Calculated properties

bare RuAl(110), C atom (bonded to 2 F, and to 2 Ru of the surface) of intact adsorbed CF2, coverage 1.00 per nm²; r2SCAN+rVV10 (remark: at best metastable, as a reacted form is lower); bond length C-F: 1.39 Å; bond length C-Ru (to the surface): 2.03 Å; height above the adsorbate-free surface's top heavy atom: 1.5 Å
(01-12) InF3 surface, ligand transfer F* + Hacac → acac* + HF, which hands acac to a top In atom (originally bonded to 6 F), A = 1.17 nm² per surface cell; r2SCAN+rVV10 (remark: this method missed its lab check on barriers; the barrier may be largely the molecule's release from another site; the product has a lower form); overall barrier (largest rise from any state to a later one, desorption included): 1.59 eV
α-quartz SiO2 in No. 154, zirconium–lithium complex (Zr_Si–Li_i), charge +1, atom: Li with 4 O at 1.97 to 1.99 Å and 1 Si at 2.59 Å, part of the defect; r2SCAN ΔSCF (remark: such values missed their lab check, which had only other elements); core-level Li 1s binding-energy shift (relative to interstitial Li at charge +1): -0.29 eV; initial-state part of the Li 1s shift (relative to interstitial Li at charge +1): -0.24 eV; final-state (screening) part of the Li 1s shift (relative to interstitial Li at charge +1): -0.05 eV
bare Pt(111), C atom (in C5H5; bonded to H and 2 C, and to Pt of the surface; one of 5 alike) of the adsorbed product of the step RuCp2 → Ru(C5H5)* + C5H5*, coverage 0.94 per nm²; r2SCAN ΔSCF on r2SCAN+rVV10 geometries (remark: not checked against measurements; the program warned about the relaxation's electronic state; the product may have lower forms); core-level C 1s binding-energy shift (relative to C bonded to H, 2 C and Ru in gaseous RuCp2, after adding the adsorbate-free surface's work function): 0.05 eV; initial-state part of the C 1s shift (relative to C bonded to H, 2 C and Ru in gaseous RuCp2, after adding the adsorbate-free surface's work function): 2.62 eV; final-state (screening) part of the C 1s shift (relative to C bonded to H, 2 C and Ru in gaseous RuCp2, after adding the adsorbate-free surface's work function): -2.57 eV
free-standing (110) film of 5 cation layers cut from zinc blende (F-43m) ZnO, indices in the a, b, c = 4.5, 4.5, 4.5 Å setting, adsorbate-free; r2SCAN+rVV10 (remark: the same calculation in HSE06 missed its lab check; the k-mesh can miss a band edge); ionisation energy (from the bulk band edge, mean of both faces): 6.28 eV
wurtzite CoO(0001) with 5.7 bridging OH per nm² (a model of cobalt's native oxide), bis(ethylcyclopentadienyl)ruthenium adsorbed on a full inhibitor layer of aniline (bound by aniline + OH* → C6H6N* + H2O; 3.6 per nm²), 1.40 nm² cell; r2SCAN+rVV10 (remark: not checked against measurements); molecular adsorption energy (negative if bound): -0.76 eV
ring cleavage of surface-bound cyclo[C(C)CHCHCHCH] to give the open-chain species CHCHCHCHCC* on Mo(110); r2SCAN+rVV10//rev-vdW-DF2 (remark: the same calculation in rev-vdW-DF2 missed its lab check); activation barrier from the adsorbed reactant: 0.42 eV
wurtzite AlN with Be on 8.33% of the cation sites and Zr on 8.33% of the cation sites, stress-free, one quasi-random Al40Be4Zr4N48 cell; HSE; longitudinal sound speed along c at open circuit: 9.72 km/s
amorphous-phase InGaZnO4, O atom (bonded to 2 In, 1 Ga and 1 Zn; 3.77 Å from the defect) at an O vacancy holding one H (charge +1; as H on metal; the missing O was bonded to 1 In, 1 Ga and 1 Zn; nearest metals In at 1.9 Å, Ga at 2.3 Å, Zn at 2.4 Å, In at 2.8 Å and In at 3.4 Å); LAK on r2SCAN geometries (remark: such values missed their lab check; a learned potential made the glass); quadrupole coupling C_Q of ¹⁷O: -1.98 MHz
the gas-phase dissociative ionization e⁻ + Si(SH)2 → Si(SH) + SH⁺ + 2 e⁻; PBE0-D3(BJ)//ωB97X-D3(BJ) (remark: not checked against measurements); thermochemical threshold energy at 0 K: 13.88 eV
amorphous 5:1:6 indium-gallium-zinc oxide, O atom (bonded to 3 In and 1 Zn; 3.40 Å from the defect) at interstitial H (charge -1; as a hydroxyl; nearest metals Zn at 2.4 Å, Zn at 2.5 Å, Zn at 2.5 Å, Ga at 2.7 Å and In at 2.8 Å); LAK on r2SCAN geometries (remark: such values missed their lab check; a learned potential made the glass; it may ionize in a larger cell; metals trap two of the electrons, and in HSE06 such forms are almost never as stable as charge +1; includes a lasting rearrangement of the glass); quadrupole coupling C_Q of ¹⁷O: 2.66 MHz
surface reaction CH2C(C)CH2(ads) + O(ads) → CH2C(C)CH(ads) + OH(ads) on Ru(10-15); r2SCAN+rVV10//rev-vdW-DF2 (remark: the same calculation in rev-vdW-DF2 missed its lab check); activation barrier from the separately adsorbed reactants: 2.08 eV